Calculated properties

- TiTaGe2Si2 (F222): DFT (PBEsol) formation energy -0.49 eV per atom
- TiTa2Si6 (C222), (001) slab, 13.2 Å film: DFT (PBE) work function 4.13 eV
- Al2AsP (P-4m2): DFT (PBEsol) (remark: doubtful: it includes the strain energy of another functional's geometry) energy of mixing from AlAs and AlP in the F-43m structure 6.427 meV/atom
- Zn2SnGeO6 (R3): DFT (LDA) elastic constant C13 110.0 GPa, elastic constant C33 245.8 GPa, elastic constant C44 30.83 GPa, Poisson's ratio (Hill average) 0.366
- AlGaAs2 (Cm): HSE03 calculated band gap 1.58 eV
- KTaO3 (P4/mmm), N_O center (site 1 of 2), under -1% of biaxial strain in the (001) plane, 1 in 18: DFT (PBE) lattice constant a 3.988 Å, lattice constant c 4.051 Å, mean distance from the doped site to its 2 nearest neighbours 2.009 Å, change in volume per atom 0.192 %
- Sn3S4Se2 (C2/m), 2D sheet, 1 layer: PBE+D3(BJ) calculated band gap 0.98 eV
- SiSn (P63mc), (10-10) slab, 7.3 Å film, hydrogen-capped: DFT (PBEsol) electron affinity 3.64 eV
- Ti3Se4 (P63/m), Te_Se center (4-fold site), 1 in 16: DFT (r2SCAN) density of states within about 0.4 eV of the Fermi level 0.601 states/eV per atom
- InGaAl2O6 (R3), N substituting for O (site 1 of 2), 16.7% N: PBE0@PBE (remark: doubtful) calculated widest gap near the Fermi level 2.393 eV
- TiMoSi2 (Pmm2), Ge substituting for Si (next to 2 Mo, 6 Si and 4 Ti), 1 in 16: DFT (LDA) lattice constant a 3.081 Å, lattice constant b 3.963 Å, lattice constant c 4.625 Å, mean distance from the doped site to its 12 nearest neighbours 2.756 Å, change in volume per atom 0.456 %
- Ge4H, 2D sheet, with Br for the outermost H: DFT (PBE) work function 5.45 eV
- Co (Fm-3m), (110) surface, 10.0 Å film: DFT (PBE) work function 4.38 eV; vs measured: Co (fcc, Fm-3m): work function 5 eV
- BaSrO2 (R-3m), (11-20) slab, 9.6 Å film: vdW-DF-cx electron affinity 0.36 eV
- MgScSe2I (I-4m2), Zr_Sc center, 1 in 5: DFT (PBEsol) (remark: doubtful: the moment doesn't fit the electron count, so bands are partly filled on this k-mesh) net spin moment of the cell 0.773 μB, largest spin moment on one atom 0.344 μB
- InAlSb2 (P3m1): DFT (PBEsol) volume 31.9 Å³ per atom
- Si2GeSn (P-4m2), Bi_Sn center, under +0.75% of biaxial strain in the (001) plane, 1 in 8: MACE-MPA-0 (machine-learned potential) substitution energy 0.70 eV
- GaAl3O6 (R3), neutral Al vacancy (site 1 of 3), 40-atom cell: DFT (PBEsol) net spin moment of the cell 3 μB, largest spin moment on one atom 0.345 μB
- ilmenite-type LiAsO3, V_As^0 center, 40-atom cell: DFT (LDA) mean outward shift of the defect site's first shell of neighbours 0.182 Å, largest shift of a host atom 0.389 Å
- ZrSiC2 (R3m), As substituting for C (3-fold site), 1 in 14: DFT (PBEsol) lattice constant a 3.336 Å, lattice constant c 16.98 Å, mean distance from the doped site to its 3 nearest neighbours 2.461 Å, change in volume per atom 3.627 %
- VPtNi (Imm2): SevenNet-0 (machine-learned potential) shear modulus (Hill average) 49.20 GPa, Young's modulus (Hill average) 135.9 GPa
- SiP, neutral P vacancy (site 3 of 3) in a sheet, 36-atom cell: DFT (PBEsol) height between the outermost atoms 4.779 Å, mean outward shift of the defect site's first shell of neighbours -0.169 Å, largest shift of a host atom 0.427 Å
- Ag2CuSn (Pmn21): DFT (PBEsol) volume 16.8 Å³ per atom
- W2MoSi6 (C222), (001) surface, 19.7 Å film: DFT (PBE) work function 4.33 eV
- SnSiO4 (C2): HSE06@PBE calculated band gap 4.32 eV
- Hf2Ti2CN3 (R3m): DFT (PBEsol) lattice constant a 3.110 Å, lattice constant c 30.26 Å
- α-NaS (P-62m), (10-10) slab, 4.4 Å film: DFT (PBE) surface energy 0.38 J/m²
- PtPdSe4 (P21/c), (010) surface, 11.8 Å film: HSE06@PBE calculated smallest direct gap 0.972 eV
- CdZnAl2Ga2O8 (C2/m): RPBE (remark: doubtful: it includes the strain energy of another functional's geometry) formation energy -1.77 eV per atom
- half-Heusler HfNiSi, (110) slab, 8.1 Å film: rev-vdW-DF2 (remark: doubtful: it includes the strain energy of another functional's geometry) surface energy 2.61 J/m²
- Cd2HfZrO6 (R3): HSE06@PBE calculated band gap 4.09 eV
- Pb2ZrTiO6 (Amm2), (010) slab, 12.0 Å film: HSEsol ionization energy 6.24 eV